DFT results

Calculations on grain-boundary diffusion of B in the Σ9 (221)[1-10] symmetric tilt boundary of bcc W with GGA-PBEsol (remark: the same calculation in r2SCAN missed its lab check) yield a segregation energy from the energetically most favorable site in bulk tungsten (negative if exothermic) of -3.55 eV. Calculations on C on Si's site next to interstitial Li in α-quartz SiO2 [P3221] (charge 0, spin 1/2, about C1 symmetry, nucleus: O with 1 C at 1.32 Å and 1 Si at 1.61 Å, 1.32 Å from the atom with the most spin) with r²SCAN on HSE06 geometries yield a CQ(¹⁷O) of -10.3 MHz and a spin density integrated over the atom's Voronoi cell of 0.091 electrons. With PBE0-D3(BJ) on r²SCAN+rVV10 geometries, we obtain for one N2 molecule in La₂Si₂O₇ glass (in the limiting constriction of one cell, whose centre lies 1.68 Å from the nearest atom of the undistorted network, shortest contact 2.44 Å for N···O) (remark: not checked against measurements; a learned potential made the glass; bonds of the glass change; what the saddle joins is unconfirmed; the barrier is only a lower bound for its path; one of the path's saddles is unconfirmed, so the barrier may be too low) a permeation activation energy EP (maximum along the most favorable pathway through the glass, measured from the free gas) of 2.16 eV and an overall diffusion barrier along the optimal minimum-energy path (MEP) through the glass, referenced to the lowest-energy site of 1.90 eV. Calculations on an In atom (bonded to 5 O; 3.87 Å from the defect) at interstitial H (charge -1; as H on metal; nearest metals Zn at 1.6 Å, Ga at 1.7 Å, Ga at 3.2 Å, Ga at 3.5 Å and Zn at 3.6 Å) in amorphous In-Ga-Zn oxide (In:Ga:Zn = 2:3:1) with HSE06 on r²SCAN geometries (remark: such values missed their lab check, which had only other elements; a learned potential made the glass; usually not the lowest form at this charge) yield a ¹¹⁵In quadrupole coupling C_Q (eQV_zz/h) of 141 MHz. Calculations on an O atom (bonded to 2 In and 2 Zn; to 1 In and 2 Zn without the defect; 3.90 Å from the defect) at an O vacancy holding two H (charge +2; as one H on metal and a hydroxyl; the missing O was bonded to 1 In and 3 Zn; nearest metals In at 1.9 Å, Zn at 2.2 Å, Zn at 2.2 Å, Zn at 2.3 Å and In at 3.3 Å) in amorphous In-Zn oxide (In:Zn = 1:3) with r²SCAN (remark: such values missed their lab check; a learned potential made the glass) yield a NQCC C_Q for ¹⁷O of -1.93 MHz and a η (EFG) of 0.42. Calculations on the reaction Ni(EtCp)* → Ni(cyclo[C(CHCH3)CHCHCHCH])* + H* on Al-terminated NiAl(100) with r²SCAN+rVV10//rev-vdW-DF2 (remark: the same calculation in rev-vdW-DF2 missed its lab check) yield a forward barrier Ea,fwd, referenced to the adsorbed reactant of 0.95 eV. Calculations on an O atom (bonded to 2 Ga and 1 Zn; 3.00 Å from the defect) at an O vacancy (charge 0; the missing O was bonded to 2 Ga and 1 Zn; nearest metals Ga at 1.5 Å, Ga at 1.7 Å, Ga at 3.5 Å, Ga at 3.6 Å and Zn at 3.6 Å) in amorphous Ga-Zn oxide (Ga:Zn = 1:1) with r²SCAN (remark: not checked against measurements; a learned potential made the glass; includes a lasting rearrangement of the glass; with the core hole its sign may differ) yield an initial-state ΔBE(O 1s) vs. the O mean in the defect-free film of 0.24 eV and an initial-state O 1s core-level binding energy shift relative to the same atom in the defect-free structure of -0.12 eV. With r²SCAN+rVV10, we obtain for the reaction 1/2 Br2(g) → Br(surface) on initially clean Si(111)-(2×2) adatom–rest-atom surface after adsorption of 5.2 Br atoms per nm² (1.53 nm² supercell) (remark: this method missed its lab check on metals; a rebuilt layer, which a real surface needn't reach) a ΔEr averaged over coverage from 0 to this value of -2.38 eV and a mean energy change of the reaction on going from 3.9 nm⁻² to this coverage of -2.23 eV. With HSE, we obtain for a nitrogen-for-oxygen substitution paired with hydrogen at an interstitial site in θ-aluminium oxide (charge -1, spin 1/2, on the O site with 3 Al at a mean 1.83 Å, about Cs symmetry, nucleus: O with 4 Al at 1.84 to 2.00 Å, 2.38 Å from the atom with the most spin, mean of 2 alike) (remark: this charge is never the stable one) an a_iso(¹⁷O) of -56.2 MHz, a ¹⁷O anisotropic hfi parameter (A∥ − a)/2 of -3.99 MHz, a CQ(¹⁷O) of -0.73 MHz, a quadrupole asymmetry parameter of 0.83, a spin density integrated over the atom's Voronoi cell of 0.033 electrons and a local s-channel spin population (PAW-sphere projection) of 0.006 electrons. Calculations on a ferroelectric Pca2_1 Hf₀.₅Zr₀.₅O₂(001) film sandwiched between Ta-terminated TaN(111) electrodes under short-circuit conditions (8 cation planes thick, ordered alloy, rock-salt TaN strained to fit the film, abrupt single-domain model, polarization counted from cubic fluorite, with 1/2 O removed for each outermost cation at its top interface, polarized away from the top interface, planes counted from the interface that the polarization points away from) with r²SCAN+rVV10 (remark: not checked against measurements; an electrode reconstructed) yield a DOS at the Fermi level in cation layer 7 of 0.0080 per eV per cation and a DOS at the Fermi level in cation layer 8 of 0.19 per eV per cation. Calculations on an yttrium-for-aluminum substitution in rhombohedral perovskite lanthanum aluminum oxide (dopant-favourable growth limit, (Δμ_Y, Δμ_Al) = (-1.25, -0.43) eV with respect to the elements) with r²SCAN with HSE06 band edges + a polaron self-interaction correction (remark: not checked against measurements) yield a formation energy E_f of the defect with charge +1 for a Fermi level at the top of the valence band of 1.99 eV. Calculations on a phosphorus-for-carbon substitution paired with a scandium-for-silicon substitution in 4H-carborundum [P6₃mc] (4H polytype, charge 0, on the C site with 4 Si at 1.89 Å and the Si site with 4 C at 1.88 to 1.89 Å, atom: P with 3 Si at 2.14 Å and 1 Sc at 2.43 Å, part of the defect) with r²SCAN ΔSCF (remark: such values missed their lab check, which had only other elements) yield a P 2p BE shift referenced to the phosphorus-on-silicon defect with charge +1 of -4.03 eV, an initial-state component of the P 2p XPS chemical shift, referenced to phosphorus substituting for silicon in the +1 charge state of -3.91 eV and a final-state contribution to the P 2p core-level shift relative to P on the Si site in charge state +1 of -0.12 eV.